At the PBEsol on r2SCAN+rVV10 geometries level, a free-standing (011) film of 8 cation layers cut from polar orthorhombic (Pca21) Hf0.5Zr0.5O2 (polar axis c, Hf and Zr in alternate planes, with 2 × (O replaced by 2 F) on each face per 37 Å² cell) (remark: not checked against measurements; includes the effect of the field from its faces' net charge; the bare film is only metastable) shows an energy change from the bare film (per O replaced by 2 F, taking up HF and giving off H2O, negative if favorable) of -2.210 eV.